β-thorium(IV) chloride by DFT (PBE) => mass density 4.36 g/cc, formation energy with respect to competing phases 14 meV atom⁻¹, crystal binding energy relative to isolated atoms 4.61 eV atom⁻¹; vs observed: density = 4.59 g/cm³ (tetragonal, 298 K), cohesive energy = 4.75 eV per atom (heats of formation)
Li4GeO4 (lithium orthogermanate) (P-421c) by r2SCAN meta-GGA => mass density 3.29 g/cc, formation energy with respect to competing phases 80 meV atom⁻¹, crystal binding energy relative to isolated atoms 4.46 eV atom⁻¹